* Co2RuSi in Fm-3m: WC density of states within about 0.2 eV of the Fermi level 1.344 states/eV per atom, mean Fermi velocity 2.174 10⁵ m/s, spin polarisation near the Fermi level -55.71 %, largest spin moment on one atom 1.323 μB
* Fe2CoPt3Ni2 in Pmm2, +6.75% shear strain between [001] and [010]: DFT (PBE) density of states within about 0.2 eV of the Fermi level 0.682 states/eV per atom, spin polarisation near the Fermi level -50.07 %, largest spin moment on one atom 3.057 μB, energy relative to the unstrained cell 21.42 meV/atom, shear stress 7.764 GPa
* TaCrN2 in Pmm2: DFT (PBEsol) density of states within about 0.2 eV of the Fermi level 0.454 states/eV per atom, mean Fermi velocity 2.613 10⁵ m/s
* W$_3$GaC in #221: DFT (PBE) density of states within about 0.2 eV of the Fermi level 0.543 states/eV per atom
* Mn$_3$FePd$_3$Ni in #44: AM05 (remark: not the ground state) density of states within about 0.2 eV of the Fermi level 0.836 states/eV per atom, spin polarisation near the Fermi level -61.77 %, largest spin moment on one atom 3.663 μB
* MoGa in #198, on the lattice of MoSi: LDA+SOC density of states within about 0.2 eV of the Fermi level 0.648 states/eV per atom
* Fe3CoPdNi in P4mm: DFT (PBE) density of states within about 0.2 eV of the Fermi level 0.973 states/eV per atom, spin polarisation near the Fermi level -67.05 %, largest spin moment on one atom 2.811 μB
* NiAuIn in P63/mmc: DFT (PBEsol) density of states within about 0.2 eV of the Fermi level 0.529 states/eV per atom
* TiPtPd$_2$Si$_4$ in #6, +6.75% shear strain between [010] and [001]: DFT (PBEsol) density of states within about 0.2 eV of the Fermi level 0.493 states/eV per atom, energy relative to the unstrained cell 15.19 meV/atom, shear stress 4.793 GPa
* WTaS$_2$Se$_2$ in #156, on the lattice of WReS2Se2: PBE+D3(BJ) density of states within about 0.2 eV of the Fermi level 0.464 states/eV per atom
* Sb$_2$Al$_2$P$_3$As in #38, on the lattice of Ga2Al2P3As: revPBE+D3(BJ) density of states within about 0.2 eV of the Fermi level 0.364 states/eV per atom
* Cu$_2$NiAl in #225: r2SCAN+rVV10 density of states within about 0.2 eV of the Fermi level 0.392 states/eV per atom, mean Fermi velocity 8.248 10⁵ m/s
* hcp Cu: DFT (PBEsol) density of states within about 0.2 eV of the Fermi level 0.324 states/eV per atom, mean Fermi velocity 9.931 10⁵ m/s
* Sc2Pd3Al3 in P-4m2, +1.5% biaxial strain in the (001) plane: DFT (PBEsol) density of states within about 0.2 eV of the Fermi level 0.767 states/eV per atom, energy relative to the unstrained cell 3.294 meV/atom, mean in-plane stress, positive in tension 1.987 GPa
* Ge$_3$Si$_2$C$_3$ in #6, +2.4% biaxial strain in the (100) plane: DFT-LDA density of states within about 0.2 eV of the Fermi level 0.034 states/eV per atom
* NiAs-type PtBi: DFT (PBEsol) (remark: doubtful) density of states within about 0.2 eV of the Fermi level 0.477 states/eV per atom
* 3R-TaS2 in R3m: PBE+D3(BJ) density of states within about 0.2 eV of the Fermi level 0.728 states/eV per atom, mean Fermi velocity 2.789 10⁵ m/s, shear modulus (Hill average) 35.66 GPa, Young's modulus (Hill average) 88.79 GPa, elastic constant C11 206.1 GPa, elastic constant C12 66.93 GPa
* ordered InAs$_{0.5}$Sb$_{0.5}$ in #166: DFT (PBE) density of states within about 0.2 eV of the Fermi level 0.544 states/eV per atom, mean Fermi velocity 7.846 10⁵ m/s
* FeSbTe4 in P2/m, +1.8% shear strain between [010] and [001]: DFT-LDA density of states within about 0.2 eV of the Fermi level 0.621 states/eV per atom
* AuLiSe in #123: DFT (PBEsol) density of states within about 0.2 eV of the Fermi level 0.307 states/eV per atom, mean Fermi velocity 6.495 10⁵ m/s, elastic constant C11 23.43 GPa, elastic constant C12 30.74 GPa, elastic constant C13 23.10 GPa, elastic constant C33 250.1 GPa
* BaTiS$_3$ in #221: DFT-LDA density of states within about 0.2 eV of the Fermi level 0.263 states/eV per atom, energy relative to the Amm2 structure -1.74 meV/atom
* B1 InN, +2.4% biaxial strain in the (001) plane: DFT (PBEsol) (remark: doubtful) density of states within about 0.2 eV of the Fermi level 0.017 states/eV per atom
* ordered Hf$_{0.5}$Ti$_{0.5}$Si$_2$ in #22: optB88-vdW density of states within about 0.2 eV of the Fermi level 0.343 states/eV per atom
* TiN: AM05 density of states within about 0.2 eV of the Fermi level 0.389 states/eV per atom, mean Fermi velocity 7.534 10⁵ m/s
* TaNbMo$_2$P$_4$ in #25: r2SCAN meta-GGA density of states within about 0.2 eV of the Fermi level 0.353 states/eV per atom
* LuNi$_2$B$_2$C in #139, -1.5% biaxial strain in the (001) plane: DFT (PBEsol) density of states within about 0.2 eV of the Fermi level 0.473 states/eV per atom, energy relative to the unstrained cell 5.452 meV/atom, mean in-plane stress, positive in tension -5.969 GPa
* IrPdSi$_2$ in #31, -1.5% biaxial strain in the (001) plane: r2SCAN meta-GGA density of states within about 0.2 eV of the Fermi level 0.160 states/eV per atom, energy relative to the unstrained cell 7.517 meV/atom, mean in-plane stress, positive in tension -5.605 GPa
* Ag$_2$Ga$_3$ in #164: DFT (PBEsol) (remark: doubtful) density of states within about 0.2 eV of the Fermi level 0.392 states/eV per atom
* Cu$_5$NiSn$_2$ in #25, -1.2% uniaxial strain along [001]: DFT-LDA density of states within about 0.2 eV of the Fermi level 0.337 states/eV per atom, uniaxial stress, positive in tension -0.997 GPa
* MoAl in #65: DFT-LDA density of states within about 0.2 eV of the Fermi level 0.547 states/eV per atom, mean Fermi velocity 6.296 10⁵ m/s
* ZrWSe$_4$ in #10: revPBE density of states within about 0.2 eV of the Fermi level 0.536 states/eV per atom
* Au$_3$In$_3$N$_2$As$_2$ in #99: r2SCAN meta-GGA density of states within about 0.2 eV of the Fermi level 0.274 states/eV per atom